DFT results

formula	space group	case	experiment	functional	remark	result
theta-Al2O3	-	phosphorus incorporated on the aluminum sublattice (P_Al) (6-fold site), substituted fraction x = 1/12	undoped Al2O3 (θ, C2/m): band gap 7.4 eV	HSE06	-	calculated largest gap near EF 4.418 eV; calculated electronic gap between occupied and empty levels 4.418 eV
GaIn3PAs3(11-20)	P3m1	film 4.2 angstroms in thickness	-	r²SCAN	-	valence band maximum below the vacuum level 5.7 eV
CaBa2B2S6	C2/m	-	-	PBEsol	-	B0 43 GPa
Nb5Ta	F-43m	-	-	r²SCAN	-	density 9.590 g cm⁻³; avg. NN distance rNN 2.858 angstrom; unit-cell edge length a 7.646 angstrom; average distance between Nb and its 6 nearest neighbours 2.797 angstrom; average distance between Ta and its 6 nearest neighbours 3.170 angstrom
V2Ru3Ir3	Pm	neutral Ru-on-V antisite (site 1 of 2), 32-atom cell	-	r2SCAN+SOC	-	near-Fermi-level density of states (DOS, window half-width ≈ 0.4 eV) 0.812 states/eV per atom
OsKF6(11-20)	R-3	film 7.5 angstroms in thickness	-	PBEsol	-	electron affinity χ 5.9 eV
FeRu2HfC	P4/mmm	neutral ruthenium vacancy (V_Ru), 30-atom supercell	-	PBEsol	doubtful	near-Fermi-level density of states (DOS, window half-width ≈ 0.4 eV) 0.572 states/eV per atom; spin polarization around the Fermi energy -1.32 %; total spin magnetic moment of the cell 0.109 μB; largest local magnetic moment (spin contribution) 0.555 μB
Sn3TiS6Se2	C2	antimony incorporated on the selenium sublattice (Sb_Se), substituted fraction x = 1/4	-	HSE06	-	calculated largest gap near EF 0.224 eV; calculated electronic gap between occupied and empty levels 0.000 eV
PbSnTe2	P21/m	-	-	GW (G0W0@r2SCAN)	-	calculated band gap 0.5 eV
In8Co	P31m	-	-	r²SCAN	-	near-Fermi-level density of states (DOS, window half-width ≈ 0.4 eV) 0.479 states/eV per atom
Al3Au4(110)	I4/mmm	film 9.8 angstroms in thickness	-	r²SCAN	-	work function 4.7 eV
HgCd4SeTe4	Cm	-	-	Stillinger-Weber (force field)	-	mean atomic volume 33 A^3/atom